Simulation summary

When LiBi3O4At2 (Amm2) is calculated with PET-MAD-S 1.6+D3(BJ) (machine-learned potential), the lowest optical phonon at the zone centre (negative if imaginary) is 49.58 cm⁻¹.
When tetragonal Nb7Ti (I4/mmm) is calculated with PBEsol, the lowest optical phonon at the zone centre (negative if imaginary) is 106.1 cm⁻¹.
When Co2PtNiAl2 (P4mm) is calculated with PBEsol, the lowest optical phonon at the zone centre (negative if imaginary) is 115.0 cm⁻¹.
When trigonal Be2LiNaAs2 (P-3m1) is calculated with PBEsol, the lowest optical phonon at the zone centre (negative if imaginary) is 74.32 cm⁻¹.
We ran PET-OMat-S (machine-learned potential) on orthorhombic ZnNi5Pt6 (Immm) and found that its lowest optical phonon at the zone centre (negative if imaginary) is 76.60 cm⁻¹.
We ran PBEsol on orthorhombic MnIn2TeO8 (Cmmm) and found that its lowest optical phonon at the zone centre (negative if imaginary) is 74.92 cm⁻¹.
When Mn5ZnGa2 (I4/mmm) is calculated with MACE-MPA-0 (machine-learned potential), the lowest optical phonon at the zone centre (negative if imaginary) is 121.6 cm⁻¹.
When NbTe5 (Cmcm) is calculated with rVV10, the lowest optical phonon at the zone centre (negative if imaginary) is 22.78 cm⁻¹.
When tetragonal ordered Ta0.2Nb0.8Ru (P4/m) is calculated with PET-OMAD-S (machine-learned potential), the lowest optical phonon at the zone centre (negative if imaginary) is 71.18 cm⁻¹.
When monoclinic CaO4 (P2/m) is calculated with SevenNet-0 (machine-learned potential) (remark: doubtful: it relaxed to a cell whose proportions differ from the given one's by over 8%), the lowest optical phonon at the zone centre (negative if imaginary) is 23.42 cm⁻¹.
We ran rVV10 on rhombohedral GaInSTe (R3m) and found that its lowest optical phonon at the zone centre (negative if imaginary) is 43.53 cm⁻¹.
We ran PET-MAD-S 1.6 (machine-learned potential) on trigonal RhKSe2 (P-3m1) and found that its lowest optical phonon at the zone centre (negative if imaginary) is 100.2 cm⁻¹.
We ran PBEsol on tetragonal AlPd2Zr3 (P4/mmm) and found that its lowest optical phonon at the zone centre (negative if imaginary) is 76.48 cm⁻¹.
We ran PBEsol on orthorhombic ZnHg4Se4Te (Imm2) and found that its lowest optical phonon at the zone centre (negative if imaginary) is 18.97 cm⁻¹.
We ran PBEsol on hexagonal PbMgSSe (P-6m2) and found that its lowest optical phonon at the zone centre (negative if imaginary) is 37.84 cm⁻¹.
We ran SG4 on rhombohedral FrICl2 (R-3m) and found that its lowest optical phonon at the zone centre (negative if imaginary) is 34.76 cm⁻¹, its mean electronic relative permittivity is 3.455, its long-wavelength refractive index (mean over directions) is 1.859 and its birefringence (extraordinary less ordinary index) is 0.447.